{"formula": "F/a-HfO₂ at 6.7 F atoms nm⁻²", "case": "Cl atom (bonded to Al) of intact adsorbed AlCl3, θ = 0.84 nm⁻²", "xc": "PBEsol ΔSCF on r2SCAN+rVV10 geometries", "remark": "not checked against measurements; one small patch, and a learned potential made the glass; the surface is metastable, as it has a lower form", "chemical shift ΔE_b of the chlorine 2p3/2 binding energy relative to chlorine bonded to aluminum in AlCl₃ vapour [eV]": -0.88}
{"formula": "clean W(110)", "case": "Cl atom (in Cl4W; bonded to W, and to W of the surface; one of 3 alike) of reacted WCl6 (split into Cl4W (on W) and 2 × Cl (on W)), θ = 0.88 nm⁻²", "xc": "PBEsol ΔSCF on r2SCAN+rVV10 geometries", "remark": "not checked against measurements; other products may be lower", "Cl 2p3/2 BE shift (after adding the work function of the surface without adsorbates, reference: Cl attached to W in WCl₆ vapor) [eV]": -1.68}